First-principles data

When a F_O center in MgO (defects of charge +1 at 1 × 10²⁰ cm⁻³, no scattering by free electrons or holes) is calculated with PBEsol (partly with r2SCAN force constants) + T-matrix and Boltzmann transport (remark: the same calculation in r2SCAN missed its lab check on dopants that give free carriers; the defect's scattering is probably a little low), the average phonon-defect scattering rate at 2 THz is 0.35 ns⁻¹, the average phonon-defect scattering rate at 3 THz is 1.7 ns⁻¹, the average phonon-defect scattering rate at 4 THz is 4.3 ns⁻¹, the average phonon-defect scattering rate at 6 THz is 16 ns⁻¹, the average phonon-defect scattering rate at 8 THz is 64 ns⁻¹ and the average phonon-defect scattering rate at 12 THz is 99 ns⁻¹. When a H_i center in monoclinic Ga2O3 (defects of charge +1 at 1 × 10²⁰ cm⁻³, no scattering by free electrons or holes) is calculated with r2SCAN + T-matrix and Boltzmann transport (remark: this method missed its lab check on dopants that give free carriers; the defect's scattering is probably a little low; the longest shear waves are probably too slow), the average phonon-defect scattering rate at 1 THz is 0.071 ns⁻¹. We ran r2SCAN + T-matrix and Boltzmann transport on Mo on B's site in zinc-blende BP (space group F-43m) (charge +1, 2 unpaired electrons, no free-carrier scattering, 1e20 defects/cm³) (remark: this method missed its lab check on dopants that give free carriers; leaves out scattering by the defect's spin or reorientation) and found that its average phonon-defect scattering rate at 1.5 THz is 0.59 ns⁻¹, its average phonon-defect scattering rate at 2 THz is 2.8 ns⁻¹, its average phonon-defect scattering rate at 3 THz is 320 ns⁻¹, its average phonon-defect scattering rate at 4 THz is 95 ns⁻¹, its average phonon-defect scattering rate at 6 THz is 98 ns⁻¹ and its average phonon-defect scattering rate at 8 THz is 170 ns⁻¹. When a K_C center in 3C-SiC (space group F-43m) (defects of charge +3 at 1 × 10²⁰ cm⁻³, no scattering by free electrons or holes) is calculated with PBEsol (partly with r2SCAN force constants) + T-matrix and Boltzmann transport (remark: the same calculation in r2SCAN missed its lab check on dopants that give free carriers; the defect's scattering is probably a little low; from a small supercell, whose images affect the defect strongly), the average phonon-defect scattering rate at 2 THz is 1.6 ns⁻¹, the average phonon-defect scattering rate at 3 THz is 630 ns⁻¹, the average phonon-defect scattering rate at 4 THz is 25 ns⁻¹, the average phonon-defect scattering rate at 6 THz is 47 ns⁻¹, the average phonon-defect scattering rate at 8 THz is 150 ns⁻¹ and the average phonon-defect scattering rate at 12 THz is 140 ns⁻¹. When a Si_Be center in wurtzite BeO (defect conc. 1E20/cm³, charge 0) is calculated with r2SCAN + T-matrix and Boltzmann transport (remark: this method missed its lab check), the average phonon-defect scattering rate at 3 THz is 170 ns⁻¹, the average phonon-defect scattering rate at 4 THz is 58 ns⁻¹, the average phonon-defect scattering rate at 6 THz is 210 ns⁻¹, the average phonon-defect scattering rate at 8 THz is 170 ns⁻¹, the average phonon-defect scattering rate at 12 THz is 140 ns⁻¹ and the average phonon-defect scattering rate at 16 THz is 150 ns⁻¹. We ran r2SCAN + T-matrix and Boltzmann transport on a Sb_Al center in AlN (defects of charge -2 at 1 × 10²⁰ cm⁻³, no scattering by free electrons or holes) (remark: this method missed its lab check on dopants that give free carriers; the defect's scattering is probably a little low) and found that its average phonon-defect scattering rate at 2 THz is 26 ns⁻¹, its average phonon-defect scattering rate at 3 THz is 85 ns⁻¹, its average phonon-defect scattering rate at 4 THz is 310 ns⁻¹, its average phonon-defect scattering rate at 6 THz is 190 ns⁻¹, its average phonon-defect scattering rate at 8 THz is 200 ns⁻¹ and its average phonon-defect scattering rate at 12 THz is 190 ns⁻¹. We ran r2SCAN + T-matrix and Boltzmann transport on a Zn_i center in zinc blende BN (defects of charge +2 at 1 × 10²⁰ cm⁻³, no scattering by free electrons or holes) (remark: this method missed its lab check on dopants that give free carriers; the defect's scattering is probably a little low) and found that its average phonon-defect scattering rate at 3 THz is 1.5 ns⁻¹, its average phonon-defect scattering rate at 4 THz is 12 ns⁻¹, its average phonon-defect scattering rate at 6 THz is 160 ns⁻¹, its average phonon-defect scattering rate at 8 THz is 230 ns⁻¹, its average phonon-defect scattering rate at 12 THz is 120 ns⁻¹ and its average phonon-defect scattering rate at 16 THz is 210 ns⁻¹. When a C_Ge center in zinc blende GeSi (space group F-43m) (ordered model, charge q = 0, n_def = 1×10²⁰ cm⁻³) is calculated with PBEsol (partly with r2SCAN force constants) + T-matrix and Boltzmann transport (remark: the same calculation in r2SCAN missed its lab check; the real, disordered material conducts heat much less well), the average phonon-defect scattering rate at 0.5 THz is 0.0097 ns⁻¹, the average phonon-defect scattering rate at 1 THz is 0.16 ns⁻¹, the average phonon-defect scattering rate at 1.5 THz is 0.97 ns⁻¹, the average phonon-defect scattering rate at 2 THz is 5.1 ns⁻¹, the average phonon-defect scattering rate at 3 THz is 68 ns⁻¹ and the average phonon-defect scattering rate at 4 THz is 89 ns⁻¹. We ran r2SCAN + T-matrix and Boltzmann transport on oxygen vacancies in m-HfO2 (threefold O site, neutral, 1e20 defects/cm³) (remark: this method missed its lab check; the host's anharmonic force constants fit less well than usual; a lower structure may have been missed; this charge state may not be the stable one) and found that its average phonon-defect scattering rate at 1.5 THz is 1.9 ns⁻¹, its average phonon-defect scattering rate at 2 THz is 8.9 ns⁻¹, its average phonon-defect scattering rate at 3 THz is 37 ns⁻¹, its average phonon-defect scattering rate at 4 THz is 31 ns⁻¹, its average phonon-defect scattering rate at 6 THz is 41 ns⁻¹ and its average phonon-defect scattering rate at 8 THz is 61 ns⁻¹. When a Zn_Ge center in Ge (defects of charge -2 at 1 × 10²⁰ cm⁻³, no scattering by free electrons or holes) is calculated with r2SCAN + T-matrix and Boltzmann transport (remark: this method missed its lab check on dopants that give free carriers), the average phonon-defect scattering rate at 0.5 THz is 0.023 ns⁻¹, the average phonon-defect scattering rate at 1 THz is 0.41 ns⁻¹, the average phonon-defect scattering rate at 1.5 THz is 3.0 ns⁻¹, the average phonon-defect scattering rate at 2 THz is 34 ns⁻¹, the average phonon-defect scattering rate at 3 THz is 31 ns⁻¹ and the average phonon-defect scattering rate at 4 THz is 6.0 ns⁻¹. When a Sb_Si center in Si (defects of charge +1 at 1 × 10²⁰ cm⁻³, no scattering by free electrons or holes) is calculated with r2SCAN + T-matrix and Boltzmann transport (remark: this method missed its lab check on dopants that give free carriers), the average phonon-defect scattering rate at 1 THz is 0.37 ns⁻¹, the average phonon-defect scattering rate at 1.5 THz is 2.7 ns⁻¹, the average phonon-defect scattering rate at 2 THz is 17 ns⁻¹, the average phonon-defect scattering rate at 3 THz is 300 ns⁻¹, the average phonon-defect scattering rate at 4 THz is 85 ns⁻¹ and the average phonon-defect scattering rate at 6 THz is 68 ns⁻¹. When Si on As's site in zinc-blende AlAs (space group F-43m) (charge -1, no free-carrier scattering, 1e20 defects/cm³) is calculated with HSE06 (partly with r2SCAN force constants) + T-matrix and Boltzmann transport (remark: the same calculation in r2SCAN missed its lab check on dopants that give free carriers; the defect's scattering is probably a little low), the average phonon-defect scattering rate at 0.5 THz is 0.0074 ns⁻¹, the average phonon-defect scattering rate at 1 THz is 0.12 ns⁻¹, the average phonon-defect scattering rate at 1.5 THz is 0.64 ns⁻¹, the average phonon-defect scattering rate at 2 THz is 2.2 ns⁻¹, the average phonon-defect scattering rate at 3 THz is 17 ns⁻¹ and the average phonon-defect scattering rate at 4 THz is 29 ns⁻¹. We ran r2SCAN + T-matrix and Boltzmann transport on a F_O center in GaInZnO4 (space group R3m) (1 × 10²⁰ cm⁻³ defects of charge +1 on oxygen sites surrounded by 1 Ga and 3 Zn, ordered structural model, phonon scattering by carriers ignored) (remark: this method missed its lab check on dopants that give free carriers; the defect's scattering is probably a little low; the real, disordered material conducts heat much less well) and found that its average phonon-defect scattering rate at 0.5 THz is 0.013 ns⁻¹, its average phonon-defect scattering rate at 1 THz is 0.29 ns⁻¹, its average phonon-defect scattering rate at 1.5 THz is 2.9 ns⁻¹, its average phonon-defect scattering rate at 2 THz is 45 ns⁻¹, its average phonon-defect scattering rate at 3 THz is 34 ns⁻¹ and its average phonon-defect scattering rate at 4 THz is 39 ns⁻¹. When a Te_As center in GaAs (defects of charge +1 at 1 × 10²⁰ cm⁻³, no scattering by free electrons or holes) is calculated with r2SCAN + T-matrix and Boltzmann transport (remark: this method missed its lab check on dopants that give free carriers; the defect's scattering is probably a little low), the average phonon-defect scattering rate at 0.5 THz is 0.0099 ns⁻¹, the average phonon-defect scattering rate at 1 THz is 0.23 ns⁻¹, the average phonon-defect scattering rate at 1.5 THz is 3.1 ns⁻¹, the average phonon-defect scattering rate at 2 THz is 29 ns⁻¹, the average phonon-defect scattering rate at 3 THz is 15 ns⁻¹ and the average phonon-defect scattering rate at 4 THz is 9.5 ns⁻¹. We ran r2SCAN + T-matrix and Boltzmann transport on a Sn_Zn center in ZnSe (defects of charge +2 at 1 × 10²⁰ cm⁻³, no scattering by free electrons or holes) (remark: this method missed its lab check on dopants that give free carriers; the defect's scattering is probably a little low; the change in the bonds probably reaches beyond the atoms calculated) and found that its average phonon-defect scattering rate at 0.5 THz is 0.037 ns⁻¹, its average phonon-defect scattering rate at 1 THz is 0.79 ns⁻¹, its average phonon-defect scattering rate at 1.5 THz is 8.0 ns⁻¹, its average phonon-defect scattering rate at 2 THz is 63 ns⁻¹ and its average phonon-defect scattering rate at 3 THz is 29 ns⁻¹. We ran HSE06 (partly with r2SCAN force constants) + T-matrix and Boltzmann transport on a Mg_i center in GaP (defects of charge +2 at 1 × 10²⁰ cm⁻³, no scattering by free electrons or holes) (remark: the same calculation in r2SCAN missed its lab check on dopants that give free carriers; the defect's scattering is probably a little low) and found that its average phonon-defect scattering rate at 0.5 THz is 0.0033 ns⁻¹, its average phonon-defect scattering rate at 1 THz is 0.073 ns⁻¹, its average phonon-defect scattering rate at 1.5 THz is 0.61 ns⁻¹, its average phonon-defect scattering rate at 2 THz is 3.8 ns⁻¹ and its average phonon-defect scattering rate at 3 THz is 60 ns⁻¹. We ran r2SCAN + T-matrix and Boltzmann transport on an O_As center in cubic BAs (space group F-43m) (1 × 10²⁰ defects per cm³ in the -1 charge state, 2 unpaired spins each, oxygen displaced from the lattice site on relaxation, excluding scattering by free carriers) (remark: this method missed its lab check on dopants that give free carriers; leaves out scattering by the defect's spin or reorientation) and found that its average phonon-defect scattering rate at 1.5 THz is 0.92 ns⁻¹, its average phonon-defect scattering rate at 2 THz is 3.0 ns⁻¹, its average phonon-defect scattering rate at 3 THz is 19 ns⁻¹, its average phonon-defect scattering rate at 4 THz is 80 ns⁻¹, its average phonon-defect scattering rate at 6 THz is 84 ns⁻¹ and its average phonon-defect scattering rate at 8 THz is 85 ns⁻¹. When a Fe_Al center in alpha-Al2O3 (defect density 1e20 cm-3, +2 charge state, 3 unpaired spins, electron-phonon scattering not included) is calculated with r2SCAN + T-matrix and Boltzmann transport (remark: this method missed its lab check on dopants that give free carriers; the defect's scattering is probably a little low; leaves out scattering by the defect's spin or reorientation), the average phonon-defect scattering rate at 2 THz is 0.39 ns⁻¹, the average phonon-defect scattering rate at 3 THz is 2.3 ns⁻¹, the average phonon-defect scattering rate at 4 THz is 9.2 ns⁻¹, the average phonon-defect scattering rate at 6 THz is 110 ns⁻¹, the average phonon-defect scattering rate at 8 THz is 120 ns⁻¹ and the average phonon-defect scattering rate at 12 THz is 130 ns⁻¹. When a F_Sb center in GaSb (q = 0, F displaced into an interstitial–vacancy-like geometry, n_def = 1 × 10²⁰ cm⁻³) is calculated with HSE06 (partly with r2SCAN force constants) + T-matrix and Boltzmann transport (remark: the same calculation in r2SCAN missed its lab check; from a small supercell, whose images affect the defect strongly), the average phonon-defect scattering rate at 0.5 THz is 0.32 ns⁻¹, the average phonon-defect scattering rate at 1 THz is 7.1 ns⁻¹, the average phonon-defect scattering rate at 1.5 THz is 52 ns⁻¹, the average phonon-defect scattering rate at 2 THz is 82 ns⁻¹ and the average phonon-defect scattering rate at 3 THz is 120 ns⁻¹. We ran HSE06 (partly with r2SCAN force constants) + T-matrix and Boltzmann transport on a P_N center in beta-Si3N4 (defect conc. 1E20/cm3, charge-neutral, N site (Wyckoff 6h), off-center P in the optimized geometry) (remark: the same calculation in r2SCAN missed its lab check; this method makes the pure crystal's conductivity far too high) and found that its average phonon-defect scattering rate at 2 THz is 0.40 ns⁻¹, its average phonon-defect scattering rate at 3 THz is 6.3 ns⁻¹, its average phonon-defect scattering rate at 4 THz is 25 ns⁻¹, its average phonon-defect scattering rate at 6 THz is 120 ns⁻¹, its average phonon-defect scattering rate at 8 THz is 110 ns⁻¹ and its average phonon-defect scattering rate at 12 THz is 97 ns⁻¹. When a Ti_Zn center in ZnO (defects of charge +2 at 1 × 10²⁰ cm⁻³, no scattering by free electrons or holes) is calculated with PBEsol (partly with r2SCAN force constants) + T-matrix and Boltzmann transport (remark: the same calculation in r2SCAN missed its lab check on dopants that give free carriers; the defect's scattering is probably a little low), the average phonon-defect scattering rate at 1.5 THz is 1.4 ns⁻¹, the average phonon-defect scattering rate at 2 THz is 4.8 ns⁻¹, the average phonon-defect scattering rate at 3 THz is 41 ns⁻¹ and the average phonon-defect scattering rate at 4 THz is 53 ns⁻¹. We ran r2SCAN + T-matrix and Boltzmann transport on a Fe_C center in C (space group Fd-3m) (defect conc. 1E20/cm³, charge 0) (remark: this method missed its lab check) and found that its average phonon-defect scattering rate at 4 THz is 1.0 ns⁻¹, its average phonon-defect scattering rate at 6 THz is 11 ns⁻¹, its average phonon-defect scattering rate at 8 THz is 270 ns⁻¹, its average phonon-defect scattering rate at 12 THz is 90 ns⁻¹, its average phonon-defect scattering rate at 16 THz is 100 ns⁻¹ and its average phonon-defect scattering rate at 24 THz is 100 ns⁻¹. We ran HSE06 (partly with r2SCAN force constants) + T-matrix and Boltzmann transport on interstitial Li in zinc-blende InP (space group F-43m) (charge +1, no free-carrier scattering, 1e20 defects/cm³) (remark: the same calculation in r2SCAN missed its lab check on dopants that give free carriers; the defect's scattering is probably a little low) and found that its average phonon-defect scattering rate at 0.5 THz is 0.0085 ns⁻¹, its average phonon-defect scattering rate at 1 THz is 0.24 ns⁻¹, its average phonon-defect scattering rate at 1.5 THz is 2.8 ns⁻¹, its average phonon-defect scattering rate at 2 THz is 23 ns⁻¹ and its average phonon-defect scattering rate at 3 THz is 36 ns⁻¹.